We ran DFT (r2SCAN) on the Fe2CoPd3 (101) surface in #123 (10.3 Å thick) (remark: doubtful) and found that its density of states within about 0.2 eV of the Fermi level is 0.744 states/eV per atom.
We ran MACE-MPA-0 (machine-learned potential) on WAu3 in #225 and found that its formation energy is 0.54 eV per atom.
When In3Te2 in #166 is calculated with PET-MAD-S 1.6 (machine-learned potential) (remark: without LO-TO splitting), the highest zone-center phonon is 101 cm⁻¹.
We ran DFT-PBEsol on Na2AgBi3ZrS8 in #12 and found that its electron effective mass is 0.24 electron masses.
When the V_{S}[0] defect in ordered MoS0.5SeTe0.5 in #156 (24-atom supercell, referenced to the pure elements) is calculated with SevenNet-0 (machine-learned potential) (remark: doubtful: it includes the strain energy of another functional's geometry), the formation energy is 2.88 eV.
When the SrAg2Te2 (10-11) surface in #164 (3.5 Å thick) is calculated with HISS, the computed smallest direct gap is 2.094 eV.
When the Ta_{Nb} defect (6-fold site) in Nb2V2C3 in #160 (1 of 8 replaced) is calculated with hybrid DFT (HSE06), the density of states within about 0.4 eV of the Fermi level is 0.367 states/eV per atom.
We ran DFT-PBEsol on ordered Cs0.5K1.5ScInO4 in #12 and found that its formation energy is -2.18 eV per atom.
When the WPd4Au (110) surface in #47 (6.8 Å thick) is calculated with MS-PBEl, the density of states within about 0.2 eV of the Fermi level is 0.570 states/eV per atom.
We ran r2SCAN+SOC on the Rb2CdSbH (010) surface in #11 (4.7 Å thick) and found that its computed smallest direct gap is 1.484 eV.
When the V_{Cl}[0] defect (site 1 of 3) in KMnCl3 in #2 (30-atom simulation cell) is calculated with DFT (r2SCAN) (remark: doubtful: the run may have ended in a false, metastable or unconverged electronic or spin state), the mean outward shift of the defect site's first shell of neighbours is 0.592 Å and the largest shift of a host atom is 0.615 Å.
We ran DFT (r2SCAN) on the V_{Ni}[0] defect in perovskite LiNiH3 (40-atom simulation cell) and found that its density of states within about 0.4 eV of the Fermi level is 0.133 states/eV per atom.
When the (11-20) surface of Ba2PdGe in R3m (9.0 Å film) is calculated with vdW-DF3-opt1, the density of states within about 0.2 eV of the Fermi level is 0.853 states/eV per atom.
When Ti5Zn2Al in #139 is calculated with DFT (r2SCAN), the computed band gap is 0.00 eV.
When a neutral As vacancy (next to 3 Al and 1 In) in InAl3As4 in I212121 (32-atom cell) is calculated with DFT (r2SCAN) (remark: doubtful), the net spin moment of the cell is 0.333 μB and the largest spin moment on one atom is 0.048 μB.
We ran HISS on the Al2NP (010) surface in #8 (5.2 Å thick) and found that its computed band gap is 2.05 eV.
We ran TM on the CrIr (11-20) surface in #187 (12.0 Å thick) and found that its density of states within about 0.2 eV of the Fermi level is 1.024 states/eV per atom.
When La3ScCo4Ge2Si2 in I4mm is calculated with DFT (r2SCAN) (remark: doubtful: the cell and its end members may not have kept one structure), the energy of mixing from La2Co2GeSi and Sc2Co2GeSi in the P4mm structure is 41.77 meV/atom.
When the Ni_{Ga} defect in chalcopyrite CuGaSe2 (1 of 10 replaced) is calculated with PBE0, the largest spin moment on one atom is 1.434 μB.
We ran SevenNet-l3i5 (machine-learned potential) on the BaSr3Sb2O (100) surface in #107 (5.0 Å thick) and found that its surface energy is 0.39 J/m².
When Pt3Ni2Al3 in #99 is calculated with DFT (r2SCAN), the density of states within about 0.4 eV of the Fermi level is 0.493 states/eV per atom.
We ran DFT-PBEsol on the V_{Mo}[0] defect (site 1 of 3) in Mo7RuN8 in #156 (32-atom supercell, referenced to the pure elements) and found that its formation energy is 1.37 eV.
We ran hybrid DFT (HSE06) on the Fe_{Cu} defect in LiCu2Si in #225 (1 of 16 replaced) (remark: doubtful) and found that its net spin moment of the cell is 3.079 μB.
We ran hybrid DFT (HSE06) on Zr3Pt2PdZn3 in P31m and found that its density of states within about 0.4 eV of the Fermi level is 0.512 states/eV per atom.